Computed values

DFT (PBEsol) run on F interstitial at the (103)[010] symmetric tilt GB in C11b MoSi2, areal solute density 1/0.99 nm⁻² (remark: not checked against measurements) finished: E_seg,min (bulk interstitial reference in MoSi2, negative = bound) = -1.46 eV